DFT results

r2SCAN with independent particles and HSE06's gap, where absorption reaches 1 per μm gives Cs3MgTiBr9 [P6_322, No. 182] a threshold energy hν for an absorption coefficient of 1 per micron of 2.96 eV.
DFT-r2SCAN gives Mn5FeGa2 [P-4m2] a mean atomic volume of 13.1 Å^3/atom.